DFT results

| Formula | Space group | System | Method | Result |
|---|---|---|---|---|
| Ru2LaSiAs | I4mm, no. 107 | neutral As vacancy (VAs), 25-atom simulation cell | r2SCAN+SOC | density of states within about 0.4 eV of the Fermi level 0.562 states/eV per atom |
| Au7Pt | Fm-3m, no. 225 | neutral Au vacancy (VAu) (next to 10 Au and 2 Pt), 32-atom simulation cell | HSE12s | density of states within about 0.4 eV of the Fermi level 0.221 states/eV per atom |
| Si6C5Ge | P-4m2, no. 115 | neutral Li interstitial (Li(i)), 48-atom simulation cell | LDA | density of states within about 0.4 eV of the Fermi level 0.101 states/eV per atom |
| ZrHf2S4Te2 | P3m1, no. 156 | neutral antisite Hf on the Zr sublattice (HfZr), 36-atom simulation cell | r2SCAN | density of states within about 0.4 eV of the Fermi level 0.202 states/eV per atom |
| SrRuGe3 | I4mm | - | r2SCAN | density of states within about 0.4 eV of the Fermi level 0.520 states/eV per atom |
| ordered Hf0.5Ti0.5MoN | Pm, no. 6 | neutral antisite Hf on the Ti sublattice (HfTi), 24-atom simulation cell | r2SCAN+SOC | density of states within about 0.4 eV of the Fermi level 0.421 states/eV per atom |
| Zn8Zr3Sc | P3m1, no. 156 | neutral Zr vacancy (VZr) (next to 1 Sc, 12 Zn and 3 Zr), 36-atom simulation cell | SG4 | density of states within about 0.4 eV of the Fermi level 0.874 states/eV per atom |
| D022 Al3Ta | - | W-on-Ta substitution (WTa), substituted fraction x = 1/9 | v2-sregTM | density of states within about 0.4 eV of the Fermi level 0.203 states/eV per atom |
| TiCo2Pt | P4/mmm | neutral Ti vacancy, 32-atom cell | r2SCAN+rVV10 | density of states within about 0.4 eV of the Fermi level 0.602 states/eV per atom; spin polarisation near the Fermi level -80.05 %; net spin moment of the cell 18.17 μB; largest spin moment on one atom 1.679 μB |
| NbTa2Sb | P4_2/mmc, no. 131 | neutral Nb vacancy (VNb), 32-atom simulation cell | vdW-DF3-opt2 | density of states within about 0.4 eV of the Fermi level 0.640 states/eV per atom |
| Sc6Te3SeS2 | C2/m, no. 12 | neutral antisite Sc on the Te sublattice (ScTe) (site 2 of 2), 36-atom simulation cell | r2SCAN | density of states within about 0.4 eV of the Fermi level 0.589 states/eV per atom |
| RhTa5 | P4/mmm, no. 123 | Mn-on-Ta substitution (MnTa) (site 2 of 3), substituted fraction x = 1/20 | r2SCAN | density of states within about 0.4 eV of the Fermi level 0.816 states/eV per atom; spin polarisation near the Fermi level 6.63 %; net spin moment of the cell 3.878 μB; largest spin moment on one atom 3.841 μB |